Computed values

Task: estimate the rev-vdW-DF2 result for the IrF6/Ir(111) adsorption system.
Answer: shortest adsorbate-to-substrate F–Ir bond distance 2.14 Å and d_max(Ir-F) within the adsorbate 2.00 Å